First-principles data

- cubic Hf5 N8 Si1 (F4̄3m): HSE computed largest energy gap near the Fermi level 2.109 eV, computed energy of the lowest unoccupied state relative to the highest occupied state 2.109 eV